compound; system; functional; remark; min E_seg vs. substitutional solute in bulk RuAl (E_seg < 0: segregation favored) [eV]
Mo substituting for Al at the Σ3 (112)[1-10] symmetric tilt grain boundary in CsCl-type RuAl; one solute atom per 0.87 nm²; DFT (PBEsol); not checked against measurements; -0.54